In6AlSb7 in I-4m2, #119 was studied in revPBE+D3(BJ), where its calculated minimum vertical band gap equals 0.145 eV.